DFT results

Cu5Zn7 (space group C2/m) by DFT (r2SCAN) -> electrons per atom (filled shells, Cu 3d) 9.8, band centre from the Fermi level (filled shells, Cu 3d) -3.32 eV, electrons per atom (filled shells, Zn 3d) 10, band centre from the Fermi level (filled shells, Zn 3d) -7.89 eV
Ga2Pd3 (space group I4/mmm, No. 139) by DFT (r2SCAN) -> electrons per atom (filled shells, Pd 4d) 9.3, band centre from the Fermi level (filled shells, Pd 4d) -3.38 eV, electrons per atom (filled shells, Ga 4s) 1.0, band centre from the Fermi level (filled shells, Ga 4s) -7.64 eV, electrons per atom (filled shells, Ga 4p) 2.1, band centre from the Fermi level (filled shells, Ga 4p) -4.23 eV